First-principles data

TiMo3S5Te3 (P3m1) by HSEsol+SOC → density of states within about 0.4 eV of the Fermi level 0.164 states/eV per atom
Zn2MgSe3 (Cm, monoclinic) by PET-MAD-S 1.6 (machine-learned potential) → shear modulus (Hill average) 23.77 GPa, Young's modulus (Hill average) 62.41 GPa, highest zone-centre vibration of the computed cell 312.6 cm⁻¹, energy of mixing from MgSe and ZnSe in the R3m structure 14.48 meV/atom, Poisson's ratio (Hill average) 0.313, longitudinal speed of sound in a polycrystal 4.384 km/s
SnTi (P6_3/mmc, hexagonal) by HSE → formation energy -0.15 eV per atom
AgCoTi (I4mm, tetragonal) by PET-OMat-S (machine-learned potential) → elastic constant C44 61.99 GPa, Poisson's ratio (Hill average) 0.354
SnGe4C (P3m1, trigonal) by DFT-LDA → computed band gap 0.00 eV
AlNb (P6_3/mmc, hexagonal) by PET-OMAD-S (machine-learned potential) (remark: without LO-TO splitting) → highest zone-center phonon 351 cm⁻¹
Zn2Li2PSb (R3m, rhombohedral) by GGA-PBEsol → density 4.581 g/cm³, mean distance to the nearest neighbour 2.511 Å, lattice constant a 4.241 Å, lattice constant c 20.76 Å, mean distance from the Zn site to its 10 nearest neighbours 2.841 Å
zincblende MgSe, +2.4% biaxial strain in the (111) plane by r²SCAN → volume 27.0 Å³ per atom
Be4RbAs3 (P4/mmm, tetragonal) by GGA-PBEsol → volume 17.6 Å³ per atom
Co2CaO6 (P-31m, trigonal) by HSE12s → computed band gap 0.00 eV
Y2HfInN (P4/mmm) by HSE (remark: doubtful: it includes the strain energy of another functional's geometry) → formation energy -0.96 eV per atom
WCo5 (P-62m) by EAM (force field) → volume 11.9 Å³ per atom